Calculated properties

1. Si(100)-(2×1), with one H on each dimer atom, reaction Si-H* + NiCp2 → Si-Ni(C5H5)* + CpH (ligand exchange on a hydrogen-ended surface), 1.18 nm² cell: transition-state theory on rev-vdW-DF2//r2SCAN+rVV10 (remark: not checked against measurements; a spin crossing wasn't calculated; its electronic state is in doubt; this method's largest rise lies between other states) log k (base 10, s⁻¹) referenced to the adsorbed state, T = 100 °C 7.2, log k (base 10, s⁻¹) referenced to the adsorbed state, T = 200 °C 8.3, log k (base 10, s⁻¹) referenced to the adsorbed state, T = 300 °C 9.0, log k (base 10, s⁻¹) referenced to the adsorbed state, T = 400 °C 9.5
2. SiHCl₃ on hydroxylated β-Ga₂O₃(010) carrying 5.8 on-top and 5.8 bridging OH groups per square nanometre, coverage 0.73 per nm², intact: r2SCAN+rVV10 (remark: at best metastable, as a reacted form is lower in r2SCAN+rVV10; a bond of the surface opens) q_ads (Bader, net) 0.21 e, adsorption-induced vacuum level shift 0.44 eV
3. short-circuited Mo(110)/Hf₀.₅Zr₀.₅O₂(001)/Mo(110) capacitor with a polar Pca2_1 film, 8 cation planes thick, ordered alloy, bcc Mo strained to fit the film, abrupt single-domain model, polarization counted from cubic fluorite, with Nb in place of the metal of the electrode's first plane at its top interface, polarized away from the top interface: PBEsol on r2SCAN+rVV10 geometries (remark: the same calculation in HSE06 missed its lab check) electron Schottky barrier height with polarization pointing away from the interface 0.85 eV, electron barrier height for polarization directed toward the interface 1.38 eV, p-type SBH (polarization away from the interface) 3.19 eV, p-type SBH (polarization into the interface) 2.66 eV
4. monoclinic hafnium(IV) oxide, Ni in an interstitial position (Niᵢ), net spin 0 μB at charge 0 and 1 μB at charge -1: DD-r2SCAN + one-dimensional multiphonon theory with HSE06 coupling (remark: a lower electronic state was found; one charge is never the lowest (negative U); from an extrapolated curve; such values missed their lab check badly, and real capture can be far faster) direct multiphonon-emission cross section for conduction-band electron capture at 300 K, q = 0 2.6e-14 cm²
5. tetragonal lead(II) titanate, vanadium substituting for Pb: r²SCAN (remark: this charge state isn't settled) d_NN(V–O) at q = -1 1.98 angstrom, off-center distance of the V dopant, charge state -1 1.49 angstrom
6. formation of Ni* and cyclo[C(CHCH₃)CHCHCHCH]* from Ni(cyclo[C(CHCH₃)CHCHCHCH])* on the NiAl(100) surface terminated by Al atoms: harmonic transition-state theory on optB88-vdW//rev-vdW-DF2 (remark: the same calculation in rev-vdW-DF2 missed its lab check on barriers; the saddle is mainly another motion than the bond's breaking) decadic logarithm of the forward rate coefficient in s⁻¹ at 200 °C 6.6, decadic logarithm of the forward rate coefficient in s⁻¹ at 300 °C 7.7, decadic logarithm of the forward rate coefficient in s⁻¹ at 400 °C 8.4, log10 of the reverse rate constant in s⁻¹ at 300 °C, per site at unit coverages 6.5
7. indium gallium zinc oxide in P2/m, N in an interstitial position (Nᵢ), Ga and Zn ordered in rows, charge 0, spin 1/2, about Cs symmetry, nucleus: In with 6 O at 2.11 to 2.26 Å, 2.93 Å from the atom with the most spin, mean of 2 alike: HSE NQCC of ¹¹⁵In 192 MHz, η_Q 0.27, N↑ − N↓ in the atom's Voronoi cell 0.009 electrons, local s-channel spin population (PAW-sphere projection) 0.005 electrons, spin-up minus spin-down p occupation in the atom's PAW sphere 0.005 electrons, integrated d spin density inside the atomic PAW sphere 0.004 electrons
8. O₂(ads) → 2 O(ads) on the Ru(0001) surface with a preadsorbed Me-amd coverage of 3.1 nm⁻², 1.59 nm² cell, Me-amd: N,N'-dimethylacetamidinate: r2SCAN+rVV10//rev-vdW-DF2 (remark: not checked against measurements) ΔE_r (each adsorbed species calculated separately) -3.69 eV
9. clean rutile SnO₂(110) surface, ligand transfer O* + COF2 → O-COF* + F*, which hands F to a top Sn atom (originally bonded to 5 O), 1.29 nm² cell: transition-state theory on RPBE//r2SCAN+rVV10 (remark: not checked against measurements; a barrierless path may exist; a higher saddle may lie on the way; sensitive to the slab's thickness; the saddle covers only a later part of the step) log10 of the rate of passing over the activation barrier in s⁻¹ per available site, gas reactant at 1 Torr, 350 °C -3.8, common logarithm of the elementary-step rate constant in s⁻¹ at 150 °C, referenced to the adsorbed state 3.3, common logarithm of the elementary-step rate constant in s⁻¹ at 250 °C, referenced to the adsorbed state 5.1, common logarithm of the elementary-step rate constant in s⁻¹ at 350 °C, referenced to the adsorbed state 6.3
10. gas-phase dissociation AsMe2(NHtBu) → AsMe(NHtBu) + CH3: ωB97M-V//ωB97X-D3(BJ) (remark: not checked against measurements) bond dissociation energy at 0 K 2.61 eV
11. bare anatase TiO2(101), C atom (bonded to 3 H and N; one of 4 alike) of intact adsorbed SiMe2(NMe2)2, coverage 0.86 per nm²: r2SCAN on r2SCAN+rVV10 geometries ground-state partial charge on C from Bader analysis 0.23 e, C Bader charge (core-hole state, incl. hole charge) -0.82 e, increase in the adsorbate's Bader electron population with the core hole (an overestimate of the charge transfer) 0.13, full span of initial-state C 1s XPS shifts within the set of like atoms (highest − lowest) 0.27 eV
12. gaseous Sc(NH2)(OiPr)2, name: amidodiisopropoxoscandium: binary-encounter-Bethe (BEB) theory on G0W0 levels//ωB97X-D3(BJ) (remark: not checked against measurements) electron-impact TICS at 10 eV 0.160 Å², electron-impact TICS at 12 eV 1.22 Å², electron-impact TICS at 15 eV 3.97 Å², electron-impact TICS at 20 eV 10.2 Å², electron-impact TICS at 30 eV 19.0 Å², electron-impact TICS at 50 eV 26.4 Å²
13. amorphous ZrF₄ (a-ZrF₄), reaction Zr(NMe2)3* + F* → Zr vacancy + ZrF(NMe2)3(g) at a top Zr atom (originally bonded to 6 F), 1.39 nm² cell: rev-vdW-DF2//r2SCAN+rVV10 (remark: not checked against measurements; a state may be metastable; one site of one small amorphous model) desorption energy (E_des) of the etch product 2.79 eV
14. GaN (101̄0) slab with every top Ga bonded to one NH₂ and every top N to one H, after swapping 4.1 NH₂/nm² for Br, 0.99 nm² cell: r2SCAN+rVV10 number of cleaved back bonds in the supercell 0
15. elemental tantalum in P4₂/mnm, C in an interstitial position (Cᵢ), under 1 bar each of CH4 and H2, if no compound forms: r²SCAN (remark: this method missed its lab check on heats of solution; beyond the dilute limit, so only a formal value) common logarithm of the equilibrium C-to-host atom ratio in solid solution at 100 °C 3.7, common logarithm of the equilibrium C-to-host atom ratio in solid solution at 400 °C 4.2, common logarithm of the equilibrium C-to-host atom ratio in solid solution at 800 °C 4.7
16. Zn monomer at a close-packed step on W(110): GGA-PBEsol (remark: the same calculation in r2SCAN+rVV10 missed its lab check on barriers) activation energy for adatom hopping on the upper terrace 0.303 eV, migration barrier along the step bottom, by hopping 0.352 eV, activation energy for hopping down over the step edge, starting at the upper edge 0.444 eV, step-edge (Ehrlich–Schwoebel) barrier for interlayer hopping, descent saddle minus terrace saddle 0.203 eV